DFT results

With DFT (LDA), we obtain for N substituting for O (site 5 of 7) in BaH2SiP4O14 (P-1) (7.14% N) a net spin moment of the cell of 1 μB and a largest spin moment on one atom of 0.534 μB.